Simulation summary

When Zr₄RhPdP₂ (Pm, monoclinic) is calculated with optB88-vdW (remark: doubtful: it includes the strain energy of another functional's geometry), the formation energy from the elements is -1.02 eV/atom.
When Co₂NiPd (P4/nmm, tetragonal) is calculated with HSE06, the density of states N(E) averaged over approximately E_F ± 0.2 eV is 0.378 states/eV per atom, the spin polarization near E_F is -43.75 % and the highest spin moment of any atom is 2.232 μ_B.
We ran HSE06 on Pb₃CdS₄ (P4/mmm, tetragonal) and found that its calculated bandgap is 0.72 eV.
We ran PBE0 on Na₃CrCl₆ (P3̄1c, trigonal) and found that its highest spin moment of any atom is 2.964 μ_B.
We ran MACE-MPA-0 (machine-learned potential) on Nb₂Ni₂Zn₃ (C2/m, monoclinic) and found that its lowest zone-center optical phonon frequency (negative if imaginary) is 103.3 1/cm.
When C26H12Te8 (P-1) is calculated with mBEEF, the calculated minimum direct energy gap is 1.446 eV.
We ran PBEsol on InAl₂As₃ (Imm2, orthorhombic) (remark: doubtful) and found that its average electronic part of the relative permittivity is 10.94 and its directionally averaged long-wavelength refractive index is 3.308.
When W₂CoNi₂Si₄ (P3m1, trigonal) is calculated with PET-OMat-S (machine-learned potential), the formation energy from the elements is -0.03 eV/atom.